DFT results

According to r2SCAN+rVV10, polar o-phase (Pca21) Hf$_{0.5}$Zr$_{0.5}$O$_{2}$(001) with RuAl(110) top and bottom contacts shorted together (8 cation planes thick, ordered alloy, CsCl-type RuAl strained to fit the film, abrupt single-domain model, polarization counted from cubic fluorite, polarized from bottom to top, with one O vacancy in the outermost layer at the top interface, one per 79 Å², neutral cell, planes counted from the interface that the polarization points away from) (remark: not checked against measurements) has a defect-induced band shift relative to the Fermi level in cation plane 1 of 0.00 eV, a defect-induced band shift relative to the Fermi level in cation plane 2 of 0.00 eV, a defect-induced band shift relative to the Fermi level in cation plane 3 of 0.00 eV, a defect-induced band shift relative to the Fermi level in cation plane 4 of 0.00 eV, a defect-induced band shift relative to the Fermi level in cation plane 5 of 0.00 eV and a defect-induced band shift relative to the Fermi level in cation plane 6 of -0.02 eV.